First-principles data

formula & symmetry & functional & remark & ΔE$_{mix}$ vs. Cm TaNb$_3$P$_4$ and Cm TaNb$_3$N$_4$ [meV atom⁻¹] \\
\hline
TaNb$_3$PN$_3$ & Cm & MS0 & doubtful: it includes the strain energy of another functional's geometry & 189.7 \\